Calculated properties

Ti2Ni2SiGe [P-4m2] by PBE0 (remark: doubtful: it includes the strain energy of another functional's geometry) → energy of mixing from TiNiSi and TiNiGe in the F-43m structure 0.189 meV/atom